Computed values

[HLE16] Cu3AgCd2I8 [C2]: hole eff. mass (directional harmonic avg.) = 1.152 mₑ
[PBEsol+D3(BJ)] Ga6Te5Se [Cm, No. 8]: hole eff. mass (directional harmonic avg.) = 0.339 mₑ
[WC] BeAg2SiTe4 [I-4, No. 82]: hole eff. mass (directional harmonic avg.) = 0.218 mₑ
[DFT (LDA)] SrCaMo2O8 [I-4, No. 82] (remark: doubtful): hole eff. mass (directional harmonic avg.) = 2.132 mₑ
[vdW-DF3-opt1] Cs6TeSO8F2 [F-43m, No. 216] (remark: doubtful): hole eff. mass (directional harmonic avg.) = 4.210 mₑ
[HLE16] Sn3Si2GeN8 [Cm]: hole eff. mass (directional harmonic avg.) = 0.830 mₑ
[DFT-PBEsol] Cs2Br2Cl3F [P3m1] (remark: doubtful): hole eff. mass (directional harmonic avg.) = 6.510 mₑ
[OFR2] TiSiC2 [Pmc21, No. 26]: hole eff. mass (directional harmonic avg.) = 0.562 mₑ
[DFT (r2SCAN)] Cs2CaI4 [I4/mmm, No. 139]: hole eff. mass (directional harmonic avg.) = 1.824 mₑ
[DFT (r2SCAN)] Cs3RbTeSSe4 [Cm, No. 8]: hole eff. mass (directional harmonic avg.) = 2.398 mₑ, energy of mixing ΔE_mix (reference states: Rb4TeSSe4 and Cs4TeSSe4, both in space group Cm) = 7.606 meV atom⁻¹
[r2SCAN+D3(BJ)] TiSn4S9Se [Cm]: hole eff. mass (directional harmonic avg.) = 0.932 mₑ
[DFT (r2SCAN)] Ba2LiAgHfS5 [P-1, No. 2]: hole eff. mass (directional harmonic avg.) = 0.771 mₑ